Simulation summary

Calculations on the F interstitial in t-zirconium oxide with DD-RSH-CAM (remark: a lower state may be missing; a further charge may be stable; this method missed its lab check) yield a maximum stable charge state, q_max of 3 e and a lowest stable defect charge state of -1 e.
Calculations on bis(diethylamino)silane adsorbed on a full inhibitor layer of (dimethylamino)trimethylsilane (bound by SiMe3(NMe2) + H* → SiC3H9* + C2H7N; 2.8 per nm²), less one molecule per cell, on amorphous SiO2 with 4.1 OH/nm² (lateral cell area 1.45 nm², under 10 Pa of gas) with transition-state theory on HSE06-D3(BJ)//r2SCAN+rVV10 (remark: not checked against measurements; one patch of a glass that a learned potential made; the slab has a lower form; with estimated vibrations) yield a lg θeq for molecular adsorption at 250 °C, with no reactions considered of -8.5.
With r2SCAN+rVV10, we obtain for one Ar atom in a-Si:H with C_H = 10 at.% (simulation cell: H12Si108) (at the bottleneck of one cell, 11-membered Si ring, centered 1.8 Å from the nearest atom of the unperturbed glass, shortest contact Ar–H 2.40 Å) (remark: not checked against measurements; a learned potential made the glass; bonds of the glass change) an activation energy for permeation, from the gas phase to the top of the easiest path through the glass of 4.20 eV, a percolation barrier for diffusion through the glass, measured from the deepest site of 4.43 eV and a ZPVE contribution to the permeation energy barrier of 0.03 eV.
With r2SCAN+rVV10, we obtain for the reaction CuCl2* + pyridine(g) → CuCl2(py)* (py = pyridine) at the added Cu atom (originally bonded to 3 Cu) on (111) surface of copper with one adatom (surface area of 1.37 nm² per cell) (remark: not checked against measurements; a state may be metastable) a reaction energy of the ligand's uptake of -1.37 eV.
Calculations on a molecule of H2 occupying an interstice in an amorphous oxide of In and Ga in the atomic ratio 1:5 (mean over sites beside voids) with r2SCAN + transition-state theory (remark: a learned potential made the glass; not checked against measurements) yield a decimal logarithm of the per-second rate of the lowest-barrier step from H2 to a metal-bonded H plus a hydroxyl group at 100 °C, charge 0 of 2.2, a decimal logarithm of the per-second rate of the lowest-barrier step from H2 to a metal-bonded H plus a hydroxyl group at 250 °C, charge 0 of 5.0 and a decimal logarithm of the per-second rate of the lowest-barrier step from H2 to a metal-bonded H plus a hydroxyl group at 400 °C, charge 0 of 6.6.
With LAK on r2SCAN geometries, we obtain for an O atom (bonded to 1 In, 1 Ga and 1 Zn; 2.63 Å from the defect) at interstitial H (charge -1; as H on metal; nearest metals Zn at 1.6 Å, Zn at 1.7 Å, Ga at 3.0 Å, In at 3.1 Å and Zn at 3.1 Å) in low-density a-InGaZnO4 (ρ = 5.24 g/cm³) (remark: such values missed their lab check; a learned potential made the glass; usually not the lowest form at this charge; includes a lasting rearrangement of the glass) a ¹⁷O quadrupolar coupling constant C_Q of 4.68 MHz.
Calculations on an O atom (bonded to 4 In; 3.63 Å from the defect) at an O vacancy holding two H (charge +2; as one H on metal and a hydroxyl; the missing O was bonded to 4 In; nearest metals In at 2.0 Å, In at 2.3 Å, In at 2.4 Å, In at 3.0 Å and In at 3.7 Å) in amorphous In2O3 (a-In2O3) with DFT (r2SCAN) (remark: not checked against measurements; a learned potential made the glass; without the cell's charged background, about 0.2 eV higher per unit of positive charge; with the core hole its sign may differ) yield an initial-state O 1s core-level binding energy shift relative to the O average in the defect-free film of 0.13 eV and an initial-state oxygen 1s core-electron binding energy minus that of the same atom without the defect of 0.05 eV.
With ωB97X-D3(BJ), we obtain for gaseous (CH2SiH2)3 (name: 1,3,5-trisilacyclohexane) a charge on each CH2 unit by Hirshfeld partitioning of -0.17 e and a charge on each SiH2 unit by Hirshfeld partitioning of 0.17 e.
Calculations on gas-phase ligand exchange between ZrCl4 and AlI3 to form ZrCl3I and AlClI2 with ωB97M-V//ωB97X-D3(BJ) (remark: not checked against measurements) yield a reaction enthalpy ΔHr (298 K) of 4.7 kJ mol⁻¹, a reaction Gibbs energy ΔrG at 100 °C and 1 bar of -2.8 kJ mol⁻¹, a reaction Gibbs energy ΔrG at 200 °C and 1 bar of -4.7 kJ mol⁻¹, a reaction Gibbs energy ΔrG at 300 °C and 1 bar of -6.7 kJ mol⁻¹ and a reaction Gibbs energy ΔrG at 400 °C and 1 bar of -8.6 kJ mol⁻¹.
Calculations on Sc-doped wurtzite AlN (33.3% of cations replaced), dopants in full columns along [0001] (unstrained Al32Sc16N48 supercell) with r2SCAN+rVV10 yield an effective number of nearest neighbors of Al of 4.0, an average bond length lav of Al of 1.903 Å, an effective number of nearest neighbors of Sc of 4.0, an average bond length lav of Sc of 2.077 Å, an effective number of nearest neighbors of N of 3.8 and an average bond length lav of N of 1.944 Å.
Calculations on the elementary step *CHCCH → *CHCC + *H on tetragonal-phase MoSi2(110) with mixed Mo/Si termination with rev-vdW-DF2 (remark: a much lower path may exist) yield a C–H distance in the transition state, breaking bond of 1.47 Å, a modulus of the imaginary harmonic frequency of the transition structure on a rigid slab of 789 1/cm, a q_Bader(ads) at the TS of -1.71 e and a zero-point vibrational energy correction to the forward reaction barrier of -0.21 eV.
Calculations on interstitial Ni in monoclinic HfO2 in P21/c (charge +2, atom: Hf with 7 O at 2.04 to 2.20 Å, 3.0 Å from the defect) with PBEsol ΔSCF on r2SCAN geometries (remark: such values missed their lab check, which had only other elements; the frozen core may make Hf's shifts 10 to 20% too large) yield a ΔEB(Hf 4f) relative to the perfect crystal of 0.58 eV.
With ωB97M-V without VV10//ωB97X-D3(BJ), we obtain for gaseous In(hmds) (name: (bis(trimethylsilyl)amido)indium) (remark: not checked against measurements) a mean static electronic polarizability ⟨α⟩ of 25.7 Å3.
With ωB97M-V/SMD//B3LYP-D4, we obtain for Si(GeH3)3-GeH3 in water (starting structure, before any attack on the bond at the dash) a Si-Ge Wiberg bond order (bond to the leaving group) of 0.99, a net atomic charge of the silicon centre from intrinsic atomic orbitals of -0.01 e, an intrinsic atomic orbital (IAO) charge of the departing germanium of 0.26 e, an orbital energy of the HOMO of -9.429 eV and a lowest virtual orbital energy εL (possibly a diffuse state) of 1.187 eV.
Calculations on the gas-phase reaction Zn(NiPr2)2 → Zn(NHiPr)(NiPr2) + propene with transition-state theory on r2SCAN-D4//PBE0-D3(BJ) (remark: not checked against measurements) yield a base-10 logarithm of the high-pressure limiting rate constant (in s⁻¹) at 200 °C of -13.9, a base-10 logarithm of the high-pressure limiting rate constant (in s⁻¹) at 300 °C of -9.1 and a base-10 logarithm of the high-pressure limiting rate constant (in s⁻¹) at 400 °C of -5.6.
With r2SCAN+rVV10, we obtain for the etch step (*Si)2(*SiH)Si(OCH3) + H2O(g) → (*Si)2Si(OCH3)(OH) + *SiH2 (H2O breaking the Si-Si dimer bond) on Si(100)-(2×1), with one H on each dimer atom (1.18 nm² cell) a transition-state shift in the cell's outward dipole moment, referenced to the surface before the step of 0.36 e Å, a Hirshfeld charge on the reacting O atom at the transition state of -0.14 e, a Hirshfeld charge on the reacting H atom at the transition state of 0.11 e and an out-of-plane dipole change per cell with the reaction products still adsorbed (relative to the surface before reaction, positive outwards) of 0.17 e Å.
With DFT-PBEsol, we obtain for tetragonal-phase Hf0.5Zr0.5O2 with space group P42/nmc (film constrained in plane to the (011) net of the polar phase, biaxially strained by +1%, own lowest-energy orientation, alloy modeled by one Hf16Zr16O64 SQS) (remark: not checked against measurements) a mean electronic dielectric constant of 5.32.
Calculations on a Ge dangling bond (backed by three Ge) near the interface of SiO2 on Ge(001) (0.7 Å into the Ge from interface 1, total charge 0, reaction: Ge• + H2 → Ge-H + H) with HISS (remark: one path at one site in one model; not checked against measurements) yield an initial-state energy relative to the isolated neutral dangling bond and gas-phase H2 of 0.01 eV, an energy at the top of the minimum-energy path relative to the unreacted neutral dangling bond and isolated H2 of 1.47 eV, a final-state energy on the reaction path, measured from the unreacted neutral dangling bond and isolated H2 of 1.36 eV and an E(separated products) − E(separated reactants) of 1.33 eV.
Calculations on an O atom (neighbours Ga at 1.88 Å (which has 4 O), Ga at 2.02 Å (5 O), In at 2.15 Å (6 O), In at 2.40 Å (6 O); 2.6 Å from the defect) at an O vacancy (charge +2; the missing O was bonded to 2 Ga and 1 Zn; nearest metals Zn at 2.0 Å, Ga at 2.2 Å, Ga at 2.3 Å, Ga at 2.5 Å and Ga at 3.3 Å) in amorphous phase of In-Ga-Zn-O with 2:1:1 cation stoichiometry with LAK on r2SCAN geometries (remark: such values missed their lab check; a learned potential made the glass; the sign means little, as η is near 1) yield a ¹⁷O quadrupolar coupling constant C_Q of -2.63 MHz and an electric field gradient asymmetry parameter of 0.93.
With transition-state theory on r2SCAN+rVV10 (no better than guessing on published processes), we obtain for the initial uptake of MoO2Cl2 after the inhibitor (dimethylamino)trimethylsilane (100 Pa; a full layer wherever it stays) on pristine Mo(110) compared to a-TiO2 with a surface OH density of 4.1 per nm² (gas-phase precursor at a pressure of 10 Pa) (remark: this method missed its lab check on sticking probabilities; first steps on ideal surfaces, not a film's selectivity; one patch of a glass that a learned potential made; the limits are for a further step that takes 1 s or no time; this approach missed its lab check on selectivity; uptake on Mo(110) may be too high; uptake on TiO2 may be too low) a lower limit of the common logarithm of the Mo(110)-to-TiO2 uptake-rate ratio at 400 °C of 11.1, a lower limit of the common logarithm of the Mo(110)-to-TiO2 uptake-rate ratio at 550 °C of 9.9, an orders of magnitude by which uptake on Mo(110) is faster than on TiO2 at 400 °C, upper limit of 13.8 and an orders of magnitude by which uptake on Mo(110) is faster than on TiO2 at 550 °C, upper limit of 14.5.
With LAK on r2SCAN geometries, we obtain for R3m InGaZnO4 with Hf substituted for 6.25% of the Zn atoms (7.7×10²⁰ cm⁻³) (gallium and zinc occupying different crystal layers, neutral dopant superlattice, r2SCAN cell parameters of the undoped host, SOC excluded) (remark: not checked against measurements) a rigid-band EF − E_CBM of the pure host at equal electron concentration of 1.387 eV and a Fermi-level DOS of the undoped crystal in the rigid-band approximation (RBA) at the same electron density n of 2.2e+21 per eV per cm³.
With r2SCAN+rVV10, we obtain for SiH3(NEt2) adsorbed on a free monolayer of MoS2 (not dissociated, surface concentration 0.72E14 cm-2) a net charge of the adsorbed species by Bader partitioning of 0.01 e and an adsorbate-induced shift of the vacuum level of -0.16 eV.
With rev-vdW-DF2, we obtain for SiH2CH3(ads) → SiHCH3(ads) + H(ads) on Si-terminated Mo3Si(110) a Si–H distance in the transition state, breaking bond of 2.34 Å, a modulus of the imaginary harmonic frequency of the transition structure on a rigid slab of 400 1/cm, a q_Bader(ads) at the TS of -0.33 e and a zero-point vibrational energy correction to the forward reaction barrier of -0.06 eV.
Calculations on N on O's site in amorphous In-Ga-Zn oxide (In:Ga:Zn = 2:2:1) (mean over 3 sites with 2 In + 1 Ga around the replaced O) with hybrid DFT (HSE06) (remark: a learned potential made the glass; not checked against measurements, and a related check on crystals missed; a single hole may be bound too weakly) yield an effective correlation energy U_eff of 0.13 eV.